formula	case	functional	remark	energy gained by moving H from an interstitial site 8.1 Å into Si0.5Ge0.5 to the bound site, EF at the gap centre of Si0.5Ge0.5 [eV]	energy gained by moving H from an interstitial site 8.1 Å into Si0.5Ge0.5 to the bound site, EF at the conduction-band edge of Si0.5Ge0.5 [eV]
Ge vacancy with added H near the interface of pseudomorphic Si0.5Ge0.5 on Si(001)	depth in Si0.5Ge0.5 = 3.5 Å, relative to interface 1	r²SCAN	one site in one model; not checked against measurements	1.89	1.47